DFT results

CrMn4Co10Si5 (space group R-3m)
functional: r2SCAN+SOC
orbital magnetic moment of chromium with spins along c: -0.007 μB
orbital moment of Cr for a-axis magnetisation: -0.006 μB